DFT-PBEsol gives the band of the O-H stretch of OH bonded to Hf (one mode per cell) at the reacting site after the step Hf-O-H* + AlMe3 → Hf-O-AlMe2* + CH4 (earlier: HfCl4 binds at O-H and loses Cl as HCl, then H2O replaces the grafted group's Cl with OH, releasing HCl (three times)) on α-cristobalite SiO2(101) with 4.9 single silanols per nm² (1.6 nm² cell) (remark: the product may have lower forms) an average bond length for the stretching mode of 0.968 angstrom.